| Crystal | Theory | Remark | Result |
|---|---|---|---|
| Si/Ge0.6875Si0.3125 heterostructure, pseudomorphic on Ge0.6875Si0.3125(001) | HSE06 + SOC | - | barrier height for electrons going from Si to Ge0.6875Si0.3125 0.622 eV; barrier height for holes going from Si to Ge0.6875Si0.3125 -0.359 eV; theoretical band gap of Si 0.669 eV; theoretical band gap of Ge0.6875Si0.3125 0.931 eV |
| GaP/Al0.8125Ga0.1875P on GaP(001) | HSE06 + SOC | - | barrier height for electrons going from GaP to Al₀.₈₁₂₅Ga₀.₁₈₇₅P -0.493 eV; barrier height for holes going from GaP to Al₀.₈₁₂₅Ga₀.₁₈₇₅P 0.483 eV; theoretical band gap of GaP 2.22 eV; theoretical band gap of Al₀.₈₁₂₅Ga₀.₁₈₇₅P 2.21 eV |
| Cd₀.₉₃₇₅Zn₀.₀₆₂₅S/Ga₀.₀₆₂₅In₀.₉₃₇₅P heterostructure, pseudomorphic on InP(110) | HSE06 + SOC | this method failed a lab check: barrier for electrons | barrier height for electrons going from Cd0.9375Zn0.0625S to Ga0.0625In0.9375P 0.179 eV |
| In₀.₈₁₂₅Ga₀.₁₈₇₅As₀.₃₇₅P₀.₆₂₅/Ga₀.₂₅In₀.₇₅As heterostructure, pseudomorphic on InP(001) | HSE06 + SOC | - | barrier height for electrons going from In0.8125Ga0.1875As0.375P0.625 to Ga0.25In0.75As -0.300 eV; barrier height for holes going from In0.8125Ga0.1875As0.375P0.625 to Ga0.25In0.75As -0.306 eV; theoretical band gap of In₀.₈₁₂₅Ga₀.₁₈₇₅As₀.₃₇₅P₀.₆₂₅ 1.05 eV; theoretical band gap of Ga0.25In0.75As 0.448 eV |